{"compound": "tetragonal CoPt4Pd", "space_group": "P4/mmm", "method": "EAM (force field)", "frequency of the lowest Γ-point optical mode (negative values denote imaginary frequencies) [cm-1]": 54.59}
{"compound": "trigonal FeCo8Ni3", "space_group": "P-31m", "method": "PBEsol", "frequency of the lowest Γ-point optical mode (negative values denote imaginary frequencies) [cm-1]": 110.7}
{"compound": "BaCuBiSe3", "space_group": "P21/m", "method": "PBEsol", "frequency of the lowest Γ-point optical mode (negative values denote imaginary frequencies) [cm-1]": 34.41}
{"compound": "Ta5Mo", "space_group": "C2/m", "method": "EAM (force field)", "frequency of the lowest Γ-point optical mode (negative values denote imaginary frequencies) [cm-1]": 83.91}
{"compound": "orthorhombic AgIn2SbTe2", "space_group": "Cmc21", "method": "PET-MAD-S 1.6+D3(BJ) (machine-learned potential)", "frequency of the lowest Γ-point optical mode (negative values denote imaginary frequencies) [cm-1]": 21.55}
{"compound": "La5P4Sb", "space_group": "C2/m", "method": "PET-OMAD-S (machine-learned potential)", "frequency of the lowest Γ-point optical mode (negative values denote imaginary frequencies) [cm-1]": 59.44}
{"compound": "Y3NiGa3Sn2", "space_group": "P-62m", "method": "PBEsol", "frequency of the lowest Γ-point optical mode (negative values denote imaginary frequencies) [cm-1]": 81.10}
{"compound": "orthorhombic Zr6NO2", "space_group": "Pnnm", "method": "PBEsol", "frequency of the lowest Γ-point optical mode (negative values denote imaginary frequencies) [cm-1]": 86.74}